Simulation summary

We ran HSEsol+SOC on the (11-20) surface of lanthanum tantalum silicide (LaTaSi3) in P63/mmc (6.2-Å-thick slab) (remark: doubtful: it includes the strain energy of another functional's geometry) and found that its γ_surf is 1.86 J/m2.
We ran DFT (LDA) on InAl2P2Sb (100) in I-4m2 (4.1-Å-thick slab) (remark: doubtful: it includes the strain energy of another functional's geometry) and found that its γ_surf is 0.71 J/m2.
We ran DFT-r2SCAN on the (010) surface of magnesium lutetium titanium oxide (MgLu2TiO6) in P21/c (11.1-Å-thick slab) and found that its γ_surf is 1.49 J/m2.
We ran DFT-PBEsol on the (010) surface of Sn2STe in Pmc21 (4.6 Å film) (remark: doubtful: the cells may differ in a second way, such as a distortion that only some of them made, so their differences needn't come from the stated change) and found that its γ_surf is 0.20 J/m2.
When the (001) surface of scheelite-type KTcO4 in I41/a (12.6 Å film) is calculated with DFT-r2SCAN, the γ_surf is 0.20 J/m2.
We ran DFT-PBEsol on intermetallic Y4PtIn3 (110) in P4/mmm (12.5-Å-thick slab) and found that its γ_surf is 1.04 J/m2.
We ran DFT-r2SCAN on the (001) surface of Pd6NiIn5 in Immm (19.4 Å film) and found that its γ_surf is 0.85 J/m2.
When the (11-20) surface of TiNbC in R3m (6.2 Å film) is calculated with DFT-HSE06 (remark: doubtful: it includes the strain energy of another functional's geometry), the γ_surf is 3.19 J/m2.